First-principles data

tetragonal GeHfTi in P4/nmm, Nb_Hf center, 1/8 substitution | HSE06 | D(E) averaged from about 0.4 eV below to about 0.4 eV above EF 0.569 states/eV per atom
tetragonal Ge3Sr in I4/mmm, Ga_Ge center (site 2 of 2), 1/24 substitution | HSE06 | D(E) averaged from about 0.4 eV below to about 0.4 eV above EF 0.332 states/eV per atom
hexagonal Ir6TaW in P-6m2, V_Ir[0] center (site 1 of 2), 24-atom host supercell | r2SCAN | D(E) averaged from about 0.4 eV below to about 0.4 eV above EF 0.457 states/eV per atom
hexagonal La6RhZn2 in P-62m, Rh_Zn[0] center, 27-atom host supercell | PBEsol | D(E) averaged from about 0.4 eV below to about 0.4 eV above EF 1.169 states/eV per atom
rhombohedral CrMgO3 in R-3 | r2SCAN | D(E) averaged from about 0.4 eV below to about 0.4 eV above EF 0.450 states/eV per atom | degree of spin polarisation around EF 100 % | maximum site-projected spin moment 1.886 μ_B
tetragonal OPb2Zr6 in P4/mnc, V_Pb[0] center, 36-atom host supercell | r2SCAN+rVV10 | D(E) averaged from about 0.4 eV below to about 0.4 eV above EF 0.769 states/eV per atom
cubic CoMgRuV in F-43m | MVS | D(E) averaged from about 0.4 eV below to about 0.4 eV above EF 0.442 states/eV per atom
monoclinic AlF6In2 in C2/m, O_F center (2-fold site), with 8.33% oxygen | r2SCAN (remark: doubtful: the average over energy may be far from the value at the Fermi level itself, and can even change the other way) | D(E) averaged from about 0.4 eV below to about 0.4 eV above EF 0.148 states/eV per atom
monoclinic PSiTe2Y4 in P2/m, Te_Si[0] center, 32-atom host supercell | r2SCAN | D(E) averaged from about 0.4 eV below to about 0.4 eV above EF 0.318 states/eV per atom
hexagonal Al2Fe3Ge in P6_3/mmc | PBEsol | D(E) averaged from about 0.4 eV below to about 0.4 eV above EF 0.609 states/eV per atom | degree of spin polarisation around EF -40.93 % | maximum site-projected spin moment 1.534 μ_B
Hf6RuIn2 in P-62m, neutral Ru-on-Hf antisite (13-fold site), 27-atom cell | TM | D(E) averaged from about 0.4 eV below to about 0.4 eV above EF 0.916 states/eV per atom
tetragonal AsPdY in P4/nmm | TASK | D(E) averaged from about 0.4 eV below to about 0.4 eV above EF 0.066 states/eV per atom
monoclinic Ir3Ni5Si8 in Cm, V_Si[0] center (site 5 of 6), 32-atom host supercell | r2SCAN | D(E) averaged from about 0.4 eV below to about 0.4 eV above EF 0.273 states/eV per atom
Ba2Pd4InSn3 in C222 | PBEsol | D(E) averaged from about 0.4 eV below to about 0.4 eV above EF 0.592 states/eV per atom
hexagonal AmCO5Rb in P6_3/mmc, V_O[0] center (3-fold site), 48-atom host supercell | N12 (remark: doubtful) | D(E) averaged from about 0.4 eV below to about 0.4 eV above EF 0.441 states/eV per atom | degree of spin polarisation around EF 100 %
Ag9AuSn4 in P1, middle pair | r2SCAN+SOC | D(E) averaged from about 0.4 eV below to about 0.4 eV above EF 0.297 states/eV per atom
orthorhombic Co2CuSn2 in Pmma, Al_Sn center (6-fold site), with 12.5% aluminum | BLYP | D(E) averaged from about 0.4 eV below to about 0.4 eV above EF 0.715 states/eV per atom | degree of spin polarisation around EF -9.96 % | net μ_spin per cell 2.078 μ_B | maximum site-projected spin moment 0.346 μ_B
rhombohedral C2Hf3N3Ti2 in R-3m | MVS | D(E) averaged from about 0.4 eV below to about 0.4 eV above EF 0.286 states/eV per atom
hexagonal Al2CaSi2 in P6_3/mmc, Al_i[0] center, 30-atom host supercell | HSE06 | D(E) averaged from about 0.4 eV below to about 0.4 eV above EF 0.165 states/eV per atom
CrPd5Ru3 in Imm2 | MS-B86bl | D(E) averaged from about 0.4 eV below to about 0.4 eV above EF 0.989 states/eV per atom
monoclinic Co2Fe3Ni6Pt in Pm | r2SCAN | D(E) averaged from about 0.4 eV below to about 0.4 eV above EF 0.795 states/eV per atom | degree of spin polarisation around EF -62.01 % | maximum site-projected spin moment 3.106 μ_B | alloy formation enthalpy from the Pm parent compounds FePtNi2 and FeCoNi2 9.926 meV atom⁻¹
Mo2Ru3Si3Ge2 in P2/m, neutral Ge-on-Si antisite (next to 2 Ge, 4 Mo, 4 Ru and 4 Si), 30-atom cell | HSE06 | D(E) averaged from about 0.4 eV below to about 0.4 eV above EF 0.474 states/eV per atom
Mg6Ag5Sn in C2/m, neutral Mg vacancy (14-fold site), 24-atom cell | MS-B86bl | D(E) averaged from about 0.4 eV below to about 0.4 eV above EF 0.305 states/eV per atom
trigonal CN4NbW4 in P3m1 | r2SCAN+SOC | D(E) averaged from about 0.4 eV below to about 0.4 eV above EF 0.380 states/eV per atom
HfNi2Si2 in I4/mmm, Ge substituting for Ni, 1 in 10 | BLYP | D(E) averaged from about 0.4 eV below to about 0.4 eV above EF 0.405 states/eV per atom
orthorhombic AgCaLaSi3 in Fmmm, Sb_Si center (site 1 of 2), 1/12 substitution | PBEsol | D(E) averaged from about 0.4 eV below to about 0.4 eV above EF 0.371 states/eV per atom
rhombohedral NV2Zn in R-3m | HSE06 | D(E) averaged from about 0.4 eV below to about 0.4 eV above EF 0.477 states/eV per atom
tetragonal Ir2SbY5 in I4/mcm | PBEsol | D(E) averaged from about 0.4 eV below to about 0.4 eV above EF 0.865 states/eV per atom | G_VRH 25.27 GPa | Young's modulus (Voigt–Reuss–Hill average) 67.70 GPa | single-crystal elastic constant C11 107.2 GPa | single-crystal elastic constant C12 65.39 GPa | single-crystal elastic constant C13 57.23 GPa
tetragonal MgO4V2 in I4_1/amd, Bi_Mg center, 1/4 substitution | r2SCAN+D3(BJ) (remark: not the ground state) | D(E) averaged from about 0.4 eV below to about 0.4 eV above EF 0.372 states/eV per atom | degree of spin polarisation around EF 99.93 % | net μ_spin per cell 17 μ_B | maximum site-projected spin moment 1.810 μ_B
MgScRh4 in F-43m, Li substituting for Mg, 1 in 4 | LDA | D(E) averaged from about 0.4 eV below to about 0.4 eV above EF 0.917 states/eV per atom
tetragonal Ag3InMg4 in P4/mmm, V_In[0] center, 64-atom host supercell | r2SCAN+SOC | D(E) averaged from about 0.4 eV below to about 0.4 eV above EF 0.257 states/eV per atom
Zr2AuAg in P4mm, neutral C interstitial, 32-atom cell | PBEsol | D(E) averaged from about 0.4 eV below to about 0.4 eV above EF 0.581 states/eV per atom